First-principles data

r²SCAN+D4 predicts that the point defect Teᵢ[0] in CsLaTe₂ (P6₃/mmc) (32-atom cell, from the pure elements) has a ΔE_f of 1.16 eV.
GGA-PBEsol gives the point defect Zn_Ga[0] in SrZn₃Ga₂ (P6/mmm) (36-atom cell, from the pure elements) a ΔE_f of -0.03 eV.
r²SCAN+rVV10 gives the point defect Vac_Cu[0] in Nb₂Co₃Cu (R3̄m) (24-atom cell, from the pure elements) (remark: doubtful: it includes the strain energy of another functional's geometry) a ΔE_f of -0.34 eV.
GGA-PBEsol gives the point defect Vac_Ir[0] (site 2 of 3) in Ti₄Ir₃ (P1̄) (28-atom cell, Ti-rich) a ΔE_f of 0.47 eV.
SevenNet-0 (machine-learned potential) gives the point defect Ti_Cu[0] (9-fold site) in Ti₃Cu₄Si₂ (P6̄2m) (27-atom cell, from the pure elements) a ΔE_f of 0.98 eV.
GGA-PBEsol gives the point defect Vac_Si[0] (site 3 of 3) in NbWSi₃C₅ (P3m1) (40-atom cell, from the pure elements) a ΔE_f of 6.03 eV.
GGA-PBEsol predicts that the point defect Sc_Ga[0] in Sc₃GaAl₂N₆ (P3̄m1) (48-atom cell, from the pure elements) has a ΔE_f of -3.46 eV.
vdW-DF gives the point defect Cᵢ[0] in Ti₃AuH₃ (Pm3̄n) (28-atom cell, from the pure elements) (remark: doubtful: it includes the strain energy of another functional's geometry) a ΔE_f of 2.21 eV.
r²SCAN predicts that the point defect Mn_Rh[0] in MnRh₂TeO₈ (P2/m) (24-atom cell, from the pure elements) has a ΔE_f of -3.17 eV.
PET-OMAD-S (machine-learned potential) gives the point defect Vac_Pd[0] in SrMgPd₂Ga (I4̄m2) (25-atom cell, from the pure elements) a ΔE_f of 1.49 eV.
r²SCAN+SOC gives the point defect Vac_Pt[0] (site 2 of 3) in Ba₂Pt₄NiGe₃ (P4̄m2) (30-atom cell, from the pure elements) (remark: doubtful: it includes the strain energy of another functional's geometry) a ΔE_f of 1.05 eV.
r²SCAN predicts that the point defect Vac_O[0] (next to 3 Pt) in a sheet of SnPt₂O₆ (27-atom cell, from the pure elements) has a ΔE_f of 2.49 eV.